At the derived from AMSET without the carriers' screening of phonons (r2SCAN's bands fitted to HSE06's, with spin-orbit coupling), and from the phonons' Boltzmann equation (r2SCAN) level, zircon-type lutetium vanadate shows a peak figure of merit with electrons at 900 K for the lattice scaled from 300 K of 0.088.
According to r2SCAN, Bi4Nd5Te (I4/m) has a plasma energy in r2SCAN of 3.03 eV, a resistivity at 300 K of a square wire 8 nm wide in r2SCAN of 52.3 μΩ cm, a phonon-limited resistivity at 77 K by Ziman's formula in r2SCAN of 5.72 μΩ cm, a Drude lifetime of the electrons at 300 K in r2SCAN of 18.5 fs, a rise of the phonon-limited resistivity with temperature at 300 K in r2SCAN of 0.346 % per K and a ratio of the highest to the lowest resistivity by direction in r2SCAN of 1.01.
According to Boltzmann equation in r2SCAN+rVV10, CuInTe2 (I-42d) has a share of the lattice thermal conductivity that is tunnelling between modes at 300 K by the Boltzmann equation in r2SCAN of 1.80 %, a ratio of the best direction's lattice thermal conductivity to the worst's at 300 K by the Boltzmann equation in r2SCAN of 1.02, a lattice thermal conductivity in its worst direction at 300 K by the Boltzmann equation in r2SCAN of 8.04 W/(m K), a mean width of the phonons, as a share of their frequency, at 300 K by the Boltzmann equation in r2SCAN of 1.42 % and a mean lattice thermal conductivity at 300 K by the Boltzmann equation in r2SCAN of 8.15 W/(m K). Experimentally, CuInTe2 (I-42d) has a thermal conductivity of 4.9 W/(m K) (chalcopyrite, 300 K).
At the r2SCAN level, LiNbO3-type magnesium metastannate shows a lattice thermal conductivity along a at 300 K by the Boltzmann equation in r2SCAN of 16.54 W/(m K), a lattice thermal conductivity along b at 300 K by the Boltzmann equation in r2SCAN of 16.54 W/(m K), a lattice thermal conductivity along c at 300 K by the Boltzmann equation in r2SCAN of 20.48 W/(m K), a free path beyond which half of the heat is carried at 300 K by the Boltzmann equation in r2SCAN of 90.7 nm, a mean lattice thermal conductivity with one isotope of each element at 300 K by the Boltzmann equation in r2SCAN of 18.34 W/(m K) and a share of the heat-carrying phonons' scattering that is by four-phonon collisions at 300 K by the Boltzmann equation in r2SCAN of 2.8 %. When MgSnO3 (phase not stated) is measured, the thermal conductivity is 0.0808 W/(cm K) (321.7 K, bulk density 5.18 g/cm3, water absorption 0.26%) and the thermal conductivity is 0.0761 W/(cm K) (317.3 K, bulk density 5.18 g/cm3, water absorption 0.26%).
According to r2SCAN, Fe2LaO12Sr3Ta2 (P1) has a net magnetic moment of 0.0 μB per atom.
At the Boltzmann equation in PET-MAD, on a structure that the potential relaxed and DFT didn't, with Sr's mass set to 40.1 level, strontium gallogermanate (C2) (temperature: 300, mass of: Sr, mass: 40.1) shows a share of the lattice thermal conductivity that is tunnelling between modes at 300 K by the Boltzmann equation in a learned potential, with one element's mass changed of 28.36 %, a share of the heat-carrying phonons' scattering that is by four-phonon collisions at 300 K by the Boltzmann equation in a learned potential, with one element's mass changed of 9.8 %, a free path beyond which half of the heat is carried at 300 K by the Boltzmann equation in a learned potential, with one element's mass changed of 7.0 nm, a lattice thermal conductivity along a at 300 K by the Boltzmann equation in a learned potential, with one element's mass changed of 2.21 W/(m K), a lattice thermal conductivity along b at 300 K by the Boltzmann equation in a learned potential, with one element's mass changed of 1.40 W/(m K) and a lattice thermal conductivity along c at 300 K by the Boltzmann equation in a learned potential, with one element's mass changed of 2.53 W/(m K).
According to HSE06, luzonite-type Ga3InP4 has a calculated band gap of 2.0 eV.
According to Boltzmann equation in the hybrid HSE06, CSi7 (P-43m) has a share of the lattice thermal conductivity that is tunnelling between modes at 300 K by the Boltzmann equation in HSE06 of 0.39 %, a ratio of the best direction's lattice thermal conductivity to the worst's at 300 K by the Boltzmann equation in HSE06 of 1.00, a lattice thermal conductivity in its worst direction at 300 K by the Boltzmann equation in HSE06 of 95.39 W/(m K), a mean width of the phonons, as a share of their frequency, at 300 K by the Boltzmann equation in HSE06 of 0.32 % and a mean lattice thermal conductivity in HSE06 at 300 K of 95.4 W/(m K).
According to r2SCAN+rVV10, MgSe5Zn4 (P3m1) has a density of 4.88 g/cm³, an energy above competing phases of 18 meV/atom and a cohesive energy of 3.14 eV/atom.
According to a learned potential, quasi-harmonic to first order, on a structure that the potential relaxed and DFT didn't, Ni7V3 (C2/m) has a mean linear thermal expansion at 300 K by a learned potential of 10.0 10⁻⁶/K, a mean linear thermal expansion from 300 to 1000 K by a learned potential of 10.6 10⁻⁶/K, a mean Grüneisen parameter at 300 K by a learned potential of 1.81 and a thermal pressure coefficient at 300 K by a learned potential of 6.10 MPa/K.
At the r2SCAN+rVV10 level, Ag3SnTe3(011) (P21/c) (remark: perhaps lowered by a distortion) shows a surface energy of 0.3 J/m².
At the r2SCAN level, BiTiNbO6 (Pna21) shows a bulk modulus of 137 GPa.
According to r2SCAN, CaSiO3 (C2/c) has a density of 3.09 g/cm³, an energy above competing phases of 41 meV/atom and a cohesive energy of 6.29 eV/atom. As measured, CaSiO3 (wollastonite, P-1) has a density of 2.8 g/cm³ (specific gravity of mineral).
At the r2SCAN level, AuGeTm (P63mc) shows a formation energy of -0.9 eV per atom.
According to r2SCAN, the (211) surface of Ta4SiB (P4/mcc) has a surface energy of 3.1 J/m².
At the r2SCAN+rVV10 level, Hf3O8Si(310) (P-43m) shows a surface energy of 1.9 J/m².
At the strained cells' levels (r2SCAN, without spin-orbit coupling) level, AgInMgSe3 (Cm) shows an electrons' deformation potential of 3.5 eV.
At the r2SCAN level, Hf5Si3 (P63/mcm) shows a net magnetic moment of 0.0 μB per atom.
According to r2SCAN+U, CoLi2O24P6Ti3 (R3) (remark: the magnetic order is undecided) has a net magnetic moment of 0.1 μB per atom.
At the r2SCAN+U level, Gd2O9W2 (P21/c) (remark: without LO-TO splitting) shows a highest zone-center phonon frequency of 906 cm⁻¹.
According to HSE06, Li2N2Th (P-3m1) has a calculated band gap of 3.3 eV.
According to r2SCAN, ilmenite-type lithium metaniobate has a lattice thermal conductivity in its best direction at 300 K by the Boltzmann equation in r2SCAN of 3.18 W/(m K).
According to r2SCAN, Gd2HgO4 (P-3m1) has a Debye mean of the sound speeds of 1.39 km/s, a highest sound speed in any direction of 5.35 km/s, a lowest sound speed in any direction of 0.57 km/s, an acoustic impedance of a polycrystal of 34.1 MRayl and a least lattice thermal conductivity at 300 K by Cahill's model of 0.57 W/(m K).
According to r2SCAN, In4PtY (Cmcm) has a net magnetic moment of 0.0 μB per atom.